We ran DFT-r2SCAN on In₂Ba₄N (space group I4₁/amd) and found that its net spin moment is 0.11 μB/atom.

When Ba2In3GaAl4 (space group P-4m2) is calculated with DFT-r2SCAN, the Ba 5d contribution to N(E_F) in states per eV per Ba atom is 0.18, the In 5s contribution to N(E_F) in states per eV per In atom is 0.024, the In 5p contribution to N(E_F) in states per eV per In atom is 0.18, the Ga 4s contribution to N(E_F) in states per eV per Ga atom is 0.079, the Ga 4p contribution to N(E_F) in states per eV per Ga atom is 0.20 and the Al 3p contribution to N(E_F) in states per eV per Al atom is 0.16.

We ran DFT-r2SCAN on Ta5B2P (space group I4/mcm) and found that its shear modulus G is 184 GPa, its modulus of elasticity is 450 GPa, its Poisson's ratio is 0.22, its ρ is 14.6 g cm⁻³, its B is 267 GPa and its universal anisotropy index A^U is 0.04.

We ran r2SCAN shifted to the HSE06 gap on LaLiP₄O₁₂ (space group C2/c) and found that its n (λ = 589 nm, E nearly ⊥ bc) is 1.58, its b-axis refractive index at 589 nm is 1.58 and its refractive index at 589 nm at 5° to the c axis is 1.61.